- Cu$_2$MnSiS$_4$ [I$\bar{4}$2m, No. 121]: r2SCAN and PBEsol+U (remark: signs depend on the cell's orientation) piezo coefficient d14 -3.1 pC/N, piezo coefficient d36 -5.1 pC/N
- Sn$_2$SeS [Pmn2$_1$, No. 31]: r2SCAN+rVV10 and r2SCAN (remark: signs depend on the cell's orientation) piezo coefficient d15 -8.2 pC/N, piezo coefficient d24 -1.0 pC/N, piezo coefficient d31 2.9 pC/N, piezo coefficient d32 8.0 pC/N, piezo coefficient d33 -14.4 pC/N
- Ba$_3$TiMo$_2$O$_9$ [C2, No. 5]: r2SCAN+U and PBEsol+U (remark: signs depend on the cell's orientation) piezo coefficient d14 3.5 pC/N, piezo coefficient d16 -4.1 pC/N, piezo coefficient d21 -0.6 pC/N, piezo coefficient d22 -3.2 pC/N, piezo coefficient d23 -0.7 pC/N, piezo coefficient d25 2.8 pC/N
- iron(II) titanate [P1, No. 1]: r2SCAN+U and HSE06 (remark: signs depend on the cell's orientation) piezo coefficient d21 -0.3 pC/N, piezo coefficient d22 1.4 pC/N, piezo coefficient d23 -0.8 pC/N, piezo coefficient d24 0.8 pC/N, piezo coefficient d25 0.3 pC/N, piezo coefficient d26 2.1 pC/N
- alpha-LiAlSiO$_4$ [R3, No. 146]: r2SCAN (remark: signs depend on the cell's orientation) piezo coefficient d11 0.1 pC/N, piezo coefficient d14 0.1 pC/N, piezo coefficient d15 -0.9 pC/N, piezo coefficient d22 0.3 pC/N, piezo coefficient d31 -0.4 pC/N, piezo coefficient d33 0.8 pC/N
- BiMg2InO6 [R3]: r2SCAN (remark: signs depend on the cell's orientation) piezo coefficient d11 -1.1 pC/N, piezo coefficient d14 0.3 pC/N, piezo coefficient d15 -1.1 pC/N, piezo coefficient d22 -0.9 pC/N, piezo coefficient d31 0.3 pC/N, piezo coefficient d33 3.2 pC/N
- GaAlTe$_3$ [Cc, No. 9]: r2SCAN+rVV10 and r2SCAN (remark: signs depend on the cell's orientation) piezo coefficient d31 0.5 pC/N, piezo coefficient d32 1.4 pC/N, piezo coefficient d33 0.1 pC/N, piezo coefficient d35 -0.4 pC/N
- Ga$_5$As$_2$PS$_3$ [Pmm2, No. 25]: r2SCAN (remark: signs depend on the cell's orientation) piezo coefficient d15 -6.3 pC/N, piezo coefficient d24 -4.9 pC/N, piezo coefficient d31 -1.5 pC/N, piezo coefficient d32 0.4 pC/N, piezo coefficient d33 0.5 pC/N